Computed values

GFN1-xTB (tight binding) gives C7Ge4Si in P3m1 (remark: doubtful: the cell is unstable against strain in DFT) an elastic constant C11 of 317.3 GPa, an elastic constant C12 of 134.9 GPa, an elastic constant C13 of 48.93 GPa, an elastic constant C33 of 164.8 GPa and an elastic constant C44 of -19.03 GPa.
DFT-r2SCAN gives ScZr2N2 in No. 71 a formation enthalpy of -1.6 eV/atom.
BLYP+D3 gives stannite-type Cu2CdSnSe4 ([001] axis strained uniaxially by +4.5%) a lowest Γ-point phonon frequency excluding acoustic modes (imaginary reported as negative) of 42.92 cm^-1.
LDA (VWN) predicts that Pt in No. 194 (remark: doubtful: it includes the strain energy of another functional's geometry) has an energy relative to fcc of 30.51 meV atom⁻¹.
DFT-r2SCAN gives ZrNbV4 in No. 216 (+1% [111] uniaxial strain, lateral dimensions fixed) a lowest Γ-point phonon frequency excluding acoustic modes (imaginary reported as negative) of 145.2 cm^-1.
r2SCAN+SOC predicts that Ta3Sn in No. 63 has an electronic DOS in a window of about ±0.2 eV centered on the Fermi energy of 0.747 states/eV per atom.
HSE12s predicts that Sc8Zr2ZnHg in No. 139 ([110] axis strained uniaxially by +2%) has a theoretical band-gap energy of 0.0 eV.
MACE-MPA-0+D3(BJ) (machine-learned potential) predicts that LuTaO4 in No. 88 has a formation enthalpy of -3.5 eV/atom.